Computed values

Calculations on a surface Ir atom (bonded to 9 Ir, and to N of the adsorbate; 0.1 Å above the adsorbate-free surface's top heavy atom; one of 2 alike) beside intact adsorbed Sn(NMe2)4 on clean Ir(111) surface (coverage 0.98 × 10¹⁴ cm⁻²) with PBEsol ΔSCF on r2SCAN+rVV10 geometries (remark: its lab check passed, but had no case like this; partly dissociated, with a bond stretched by over 18%; at best metastable, as a reacted form is lower) yield a core-level Ir 4f7/2 binding energy (from the Fermi level, calibrated to one measured line) of 60.69 eV and a core-level Ir 4f7/2 binding-energy shift (relative to the substrate's own line) of -0.11 eV.